First-principles data

GGA-PBEsol gives trigonal GeSi3C3Sn [P3m1] (biaxial ε∥ = +0.75%, (10-10) plane) a D(E) averaged from about 0.2 eV below to about 0.2 eV above EF of 0.154 states/eV per atom, an E_strain of 1.422 meV per atom and a mean in-plane stress (negative in compression) of 2.287 GPa.